Calculated properties

Calculations on MgZnO2 (Pmc21) with 6.25% of the Zn sites occupied by Si (1.3×10²¹ cm⁻³) (ordered alloy, neutral dopants in a periodic supercell, undoped r2SCAN lattice parameters, without SOC) with HSE06 on r2SCAN geometries (remark: not checked against measurements) yield a free-electron count per dopant of 2 and a calculated energy gap of the pure host crystal of 3.844 eV.